Computed values

[DD-RSH-CAM] C9H8O4S [P-1], O vacancy, site 2i at 0.24 0.61 0.89: (−1/0) level relative to the valence band maximum = 4.19 eV, (−1/0) level's depth below the conduction band minimum = 0.73 eV
[DD-RSH-CAM] Sr2TiO(PO4)2 [Cc], Li on Sr's site, site 4a at 0 0.38 0.5 (remark: further charges may be stable): (−1/0) level relative to the valence band maximum = 2.06 eV, (−1/0) level's depth below the conduction band minimum = 4.50 eV
[r²SCAN+rVV10] YInSeS [R3m]: enthalpy of formation = -1.55 eV per atom
[HSE] huntite-type YGa3(BO3)4 [R32], (11-23) surface, ending in O (out of BO) over half a plane of B, Y, half a plane of O, O, O, half a plane of Ga, BO, 2 O, half a plane of O and Ga, from the bulk band edges: VBM depth below vacuum = 8.27 eV